DFT results

Si dangling bond backed by two C and one N near the nitrided SiO2/4H-SiC(11-20) interface, 0.6 Å into the 4H-SiC from interface 1, total charge 0, reaction: Si-H + HCl → Si-Cl + H2
functional: r2SCAN+rVV10
remark: one path at one site in one model; not checked against measurements
activation barrier in the forward direction: 0.60 eV
Ea,rev: 1.66 eV
reaction energy ΔEr (EFS − EIS): -1.05 eV